| Formula | Symmetry | Case | Theory | Remark | Calculated bandgap energy [eV] | experiment |
|---|---|---|---|---|---|---|
| Cs$_2$SeBr$_6$ | Fm$\bar{3}$m | under uniaxial strain of +2.4% in the [111] direction, other dimensions fixed | HSE06@PBE | - | 2.56 | - |
| K2CdHgCl6 | P4/mmm | - | DFT (PBE) | doubtful: so small a gap may close between the k-points | 0.05 | - |
| 2H delafossite CuAlO$_2$ | - | - | GW (G₀W₀@PBEsol) | - | 3.17 | - |
| Cd$_3$Zn$_3$Se$_2$Te$_4$ | P3m1 | under uniaxial strain of +3% in the [1$\bar{1}$00] direction, other dimensions fixed | DFT (PBE) | - | 0.15 | - |
| In2GaP3 | Imm2 | - | PBE+SOC | - | 1.04 | - |
| RbAgO | P4/nmm | - | r2SCAN meta-GGA | - | 0.73 | - |
| KSrHfBiO6 | F-43m | - | PBE0 | - | 3.81 | - |
| NbO2 | Pnma | on the lattice of VO2 | DFT (PBEsol) | - | 0.00 | unstrained NbO2 (I41/a): band gap 0.88 eV |